## Ga2CuLiO4 (Pc, monoclinic), without spin polarization
HSE06 results
calculated E_g^dir: 1.73 eV
mass per unit volume: 5.00 g/cm3

## NaNbMo2S6 (P-3)
r²SCAN+rVV10 results
total magnetic moment per atom: 0.00 μ_B/atom

## Mo2Ta5Pd2N6 (P3m1, trigonal)
r²SCAN+rVV10 results
V/N: 11.6 Å^3/atom

## NiCs2Te3 (Cmcm, orthorhombic)
HSE06 results
calculated E_g^dir: 1.28 eV
calculated fundamental gap including spin–orbit effects: 1.21 eV